bismuth oxide [No. 114], (001) slab, 8.3 Å thick film; r2SCAN+rVV10 (remark: doubtful: it includes the strain energy of another functional's geometry); surface formation energy 0.87 J m⁻²